DFT results

silicon-I, manganese at an interstitial site
functional: r²SCAN with HSE06 band edges
remark: a lower state may be missing; such peaks were too low in GaN
vertical emission energy for radiative hole capture by the 0 state: 0.68 eV

gaseous Mo(CO)(NO)⁺, triplet, cation of: carbonyl(nitrosyl)molybdenum
functional: ωB97X-D3(BJ)
zero-point vibrational energy: 0.425 eV
lowest harmonic vibrational wavenumber: 85 cm⁻¹
highest harmonic vibrational frequency: 2263 cm⁻¹

tellurium at the Σ5 (310)[001] symmetric tilt grain boundary in fcc silver, solute at the most compressed Ag site of the GB, 1 atom per 1.07 nm²
functional: r2SCAN
remark: this method missed its lab check
segregation energy from substitutional solution in bulk silver (negative when the solute is bound): 0.10 eV

bare Cu(111) surface, ordered monolayer of the amine C8H19N (R-NH2 → RNH2*, R = octyl), grafting density 4.55 molecules/nm², 1 per simulation cell
functional: rev-vdW-DF2
remark: this kind of calculation missed its lab check; such tilts were far too large
tail-group tilt (from surface normal): 35 deg

a-HfO2 with a surface OH coverage of 6.7 per nm², reaction C6H6N* + H* → aniline at a full inhibitor layer of aniline (bound by aniline + OH* → C6H6N* + H2O; 4.2 per nm²), slab cell with a surface area of 1.19 nm²
functional: optB88-vdW//r²SCAN+rVV10
remark: r2SCAN+rVV10 missed its lab check on layers' densities and losses; one patch of a glass that a learned potential made; other bonds change too
ΔE_rxn to the separated products: 1.06 eV
ΔE_des (gaseous product): 1.56 eV

I atom transfer from adsorbed MoI2 to the Si-terminated (112) surface of tetragonal MoSi2, leaving MoI*
functional: optB88-vdW//rev-vdW-DF2
remark: this method puts whole depositions too far uphill
reaction energy for separately adsorbed reactants and products: 0.09 eV

a-InGaZnO4 (low density, 4.75 g/cc), O atom (bonded to 2 In, 1 Ga and 1 Zn at 1.85 to 2.37 Å), defect-free, melt-quenched sample 5
functional: HSE06 on r²SCAN geometries
remark: such values missed their lab check; a learned potential made the glass
nuclear quadrupole coupling constant C_Q of ¹⁷O: -2.34 MHz

pseudomorphic Ru on monolayer h-BN, 3 monolayers
functional: r²SCAN+rVV10
WF: 5.32 eV
minimum first-layer–substrate N distance: 2.33 Å
Bader charge per atom in the first layer: 0.05 e
absolute Hirshfeld spin moment per atom of the top layer: 0.00 Bohr magnetons
top-layer d-band centroid relative to the Fermi energy: -1.88 eV